{"compound": "Ca2Nb2O7", "space_group": "C2/m", "method": "r2SCAN", "stiffness coefficient c11 [GPa]": 184, "stiffness coefficient c12 [GPa]": 76.3, "stiffness coefficient c13 [GPa]": 84.2, "stiffness coefficient c22 [GPa]": 101, "stiffness coefficient c23 [GPa]": 72.4, "stiffness coefficient c33 [GPa]": 127}
{"compound": "L12 Pt₃Ag", "method": "r2SCAN", "real part of the relative permittivity at 633 nm": -19, "imaginary relative permittivity (2nk) at 633 nm": 19}
{"compound": "Ti₂GaAl₆", "space_group": "C2/m", "method": "r2SCAN", "Ti 3d projected DOS at the Fermi level (states/eV per Ti atom)": 0.84, "Ga 4s projected DOS at the Fermi level (states/eV per Ga atom)": 0.018, "Ga 4p projected DOS at the Fermi level (states/eV per Ga atom)": 0.068, "Al 3p projected DOS at the Fermi level (states/eV per Al atom)": 0.16}
{"compound": "Mg14CoCrO16", "space_group": "Pmmm", "method": "r2SCAN+U", "Co 3d projected DOS at the Fermi level (states/eV per Co atom)": 1.17, "Cr 3d projected DOS at the Fermi level (states/eV per Cr atom)": 0.23, "O 2p projected DOS at the Fermi level (states/eV per O atom)": 0.009}
{"compound": "Rb₂Ac₂NpS₆", "space_group": "C2/m", "method": "r2SCAN+rVV10", "atomic volume [Å³/atom]": 33.5}
{"compound": "rhombohedral silver antimony ditelluride", "method": "r2SCAN+rVV10", "electric field gradient (EFG) Vzz at tellurium nuclei [×10²¹ V/m²]": 1.10, "Te-site field-gradient asymmetry parameter": 0.00}
{"compound": "Zr₅Fe₄Zn", "space_group": "P4/mmm", "method": "r2SCAN", "shear elastic modulus [GPa]": 47.0, "modulus of elasticity [GPa]": 125, "transverse contraction ratio": 0.33, "mass per unit volume [g cm⁻³]": 7.40, "hydrostatic bulk modulus [GPa]": 120, "universal anisotropic index": 0.51}
{"compound": "YBiO₂S", "space_group": "P2₁/m", "method": "r2SCAN shifted to the HSE06 gap", "refractive index n for 589 nm light polarised nearly normal to the b–c plane": 2.48, "nb(589 nm)": 2.49, "refractive index at 589 nm at 9° to the c axis": 2.64}